PBE+D3(BJ) run on ordered MoS₀.₂₅Se₁.₇₅ in P3m1, #156, ε_biax = -1.5% in the (0001) plane finished: a = 3.212 Å, lattice constant c = 25.45 Å, D_calc = 7.074 g/cm³, average nearest-neighbor distance = 2.498 Å, shortest Mo–X distance (X in the first shell) = 2.405 Å, maximum first-shell bond length around molybdenum = 2.524 Å
DFT (LDA) run on GeSi₂C₂Sn in P3m1, #156 finished: a = 3.462 Å, lattice constant c = 8.672 Å, D_calc = 5.008 g/cm³, average nearest-neighbor distance = 1.976 Å
DFT-r2SCAN run on ordered W₀.₃₇₅Mo₀.₆₂₅N in P3̄m1, #164 finished: a = 2.850 Å, lattice constant c = 22.96 Å, D_calc = 11.75 g/cm³, average nearest-neighbor distance = 2.158 Å, shortest W–X distance (X in the first shell) = 2.128 Å, maximum first-shell bond length around tungsten = 2.215 Å
DFT-PBEsol run on lanthanum copper oxysulfide in P4/nmm, #129 finished: a = 3.936 Å, lattice constant c = 8.380 Å, D_calc = 6.408 g/cm³, average nearest-neighbor distance = 2.360 Å, shortest S–X distance (X in the first shell) = 2.381 Å, maximum first-shell bond length around sulfur = 2.381 Å [expt.: a = 4, c = 8.53 Å, density = 6.14 g/cm³ (measured density)]
DFT-PBEsol run on HfTiO4 in R-3m finished: a = 3.491 Å, lattice constant c = 16.79 Å, D_calc = 8.161 g/cm³, average nearest-neighbor distance = 2.088 Å [expt.: HfTiO4 (Pbcn): density = 7.21 g/cm³]
DFT-PBEsol run on Ni₃Al₄ in C2/m, #12, -1% uniaxial strain parallel to [010] finished: a = 11.32 Å, lattice parameter b = 3.802 Å, lattice constant c = 4.769 Å, D_calc = 4.820 g/cm³, average nearest-neighbor distance = 2.389 Å, shortest Al–X distance (X in the first shell) = 2.375 Å
PBE+U run on Gd₂Cd₆Si₃ in P6̄2m, #189 finished: a = 8.168 Å, lattice constant c = 4.233 Å
DFT-PBE run on ordered Hf₀.₅Ti₀.₅Si₂ in F222, #22 finished: a = 4.943 Å, lattice parameter b = 8.463 Å, lattice constant c = 8.787 Å, D_calc = 6.120 g/cm³, average nearest-neighbor distance = 2.601 Å, shortest Ti–X distance (X in the first shell) = 2.633 Å
DFT-PBE run on Cu₃SbS₄ in R3m, #160, under 1.5 GPa pressure finished: a = 3.729 Å, lattice constant c = 39.08 Å, D_calc = 4.665 g/cm³, average nearest-neighbor distance = 2.297 Å, mean first-shell distance ⟨R⟩ for the S site = 2.250 Å [expt.: Cu3SbS4 (famatinite, I-42m) at ambient pressure: density = 4.52 g/cm³]
DFT-r2SCAN run on MoSSe, isolated sheet finished: a = 6.498 Å, lattice parameter b = 11.25 Å, average nearest-neighbor distance = 2.445 Å, z_max − z_min of the atomic positions = 3.380 Å, shortest Se–X distance (X in the first shell) = 2.520 Å, maximum first-shell bond length around selenium = 2.536 Å
DFT-PBE run on CoNiSi4 in R-3m, -0.75% uniaxial strain along [11-20] finished: a = 3.806 Å, lattice constant c = 18.70 Å, D_calc = 4.910 g/cm³, average nearest-neighbor distance = 2.309 Å, shortest Ni–X distance (X in the first shell) = 2.338 Å, maximum first-shell bond length around nickel = 2.369 Å
DFT-r2SCAN run on ordered Ta₀.₅Nb₀.₅Si in R3̄m, #166, under 4 GPa pressure finished: a = 3.604 Å, lattice constant c = 17.62 Å, D_calc = 8.296 g/cm³, average nearest-neighbor distance = 2.545 Å, shortest Si–X distance (X in the first shell) = 2.544 Å, maximum first-shell bond length around silicon = 2.549 Å